Crystal, Symmetry, Method, Result
CaRh2O4, No. 62, Boltzmann equation in r2SCAN, "relative coherence contribution to the lattice thermal conductivity at room temperature (BTE, r2SCAN) 3.36 %; r2SCAN Boltzmann-transport lattice thermal conductivity anisotropy (highest/lowest direction) at room temperature 3.44; κ_lat along the lowest-conductivity axis (T = 300 K, BTE, r²SCAN) 7.53 W/m-K; average relative linewidth ⟨Γ/ω⟩ at room temperature from the r2SCAN phonon Boltzmann equation 1.27 %; isotropic average of the lattice thermal conductivity tensor at room temperature (Boltzmann transport, r2SCAN meta-GGA) 14.69 W/m-K"
chromium sulfide chloride, No. 59, DFT-HSE06, calculated bandgap 1.9 eV
Hg2GeSiAs4, No. 82, DFT-PBEsol, ρ 6.80 g/cc; energy relative to competing phases 45 meV per atom; total DOS at the Fermi energy 0.00 per eV per atom
Zn2GeS4, I-42m, "r2SCAN+rVV10, quasi-harmonic to first order", "direction-averaged linear expansion coefficient αL(300 K) computed with the r2SCAN functional 8.5 ppm/K; mean linear CTE (300–1000 K, r2SCAN) 9.3 ppm/K; r2SCAN-calculated mean Grüneisen constant at room temperature 0.70; (∂P/∂T)_V at room temperature (r2SCAN) 1.24 MPa/K; axial thermal expansivity along a at room temperature from r²SCAN 11.5 ppm/K; αb (300 K, r2SCAN) 11.5 ppm/K"
Ag2MgGeTe4, No. 121, a fit to the RPA's screening (on r2SCAN's bands), screening parameter μ 1.13 Å⁻¹
Ga2SiSe, No. 122, DFT-HSE06, calculated min. direct gap 1.84 eV
BeZnSi2As4, No. 82, Boltzmann equation in r2SCAN, "relative coherence contribution to the lattice thermal conductivity at room temperature (BTE, r2SCAN) 0.15 %; r2SCAN Boltzmann-transport lattice thermal conductivity anisotropy (highest/lowest direction) at room temperature 1.11; κ_lat along the lowest-conductivity axis (T = 300 K, BTE, r²SCAN) 36.43 W/m-K; average relative linewidth ⟨Γ/ω⟩ at room temperature from the r2SCAN phonon Boltzmann equation 0.41 %; orientationally averaged κ_lat at room temperature from r2SCAN 39.1 W/m-K"
C6O3N6(11-2) surface, No. 4, r2SCAN+rVV10, surface energy σ 0.2 J/m^2
In4As3S, No. 121, anisotropic Eliashberg theory in r2SCAN, superconducting transition temperature from anisotropic Eliashberg theory with the r2SCAN functional 0.3 K
MgWIr2, Fm-3m, "r2SCAN, with independent particles", Im(ñ) of the film at 365 nm 3.61; refractive index n of the film at 365 nm 3.66
Nb4H3Se2S6, No. 194, DFT (LDA), modulus of rigidity 37 GPa; E 92 GPa
2H-AuAlO2, -, DFT-r2SCAN, net magnetization 0.0 μB/atom
La3HgO2, Immm, r2SCAN with the coupling to phonons, r2SCAN Sommerfeld coefficient 12.31 mJ/(mol K²)
BiRhS, No. 198, phonons at Γ and the response to a field (r2SCAN+rVV10), static dielectric constant εs (AMSET input) 31.8; effective PO phonon energy ħω_PO 22 meV
Sc5O7, No. 12, DFT-r2SCAN, net magnetization 0.0 μB/atom
Zr4NiGa, No. 124, DFT-r2SCAN, ρ 7.02 g/cc; energy relative to competing phases 28 meV per atom; cohesion energy 5.43 eV atom⁻¹; total DOS at the Fermi energy 0.93 per eV per atom